Calculated properties

Within evGW0 from r²SCAN, tetragonal Na2Li8O5 (sodium lithium oxide) (space group I4/mmm) is found to have a least direct gap by evGW0 of 7.90 eV. CoIn2S4 thiospinel was studied in r²SCAN+rVV10, where its bulk modulus equals 81 GPa.